intermetallic IrCo2Ni in I-4m2, neutral Ni monovacancy, 32-atom cell by r2SCAN+rVV10 -> density of states within about 0.4 eV of the Fermi energy 0.792 states/eV per atom, spin polarization around the Fermi energy -46.74 %, total spin moment ms of the cell 44.88 μ_B, maximum site-projected spin moment 2.144 μ_B
tantalum niobium carbide Ta4Nb2C3 in P3m1 by HISS -> density of states within about 0.4 eV of the Fermi energy 0.215 states/eV per atom
MgHg3Se2Te2 in Pmm2, neutral Te monovacancy (next to 2 Hg and 2 Mg), 32-atom cell by HISS -> theoretical widest band gap in the vicinity of the Fermi level 1.260 eV, theoretical gap between the highest occupied and lowest unoccupied levels 1.260 eV
barium hafnium arsenide BaHfAs2 in R-3m, (11-20) face, 4.0 Å film by hybrid DFT (HSE06) -> E_vac − E_CBM 2.6 eV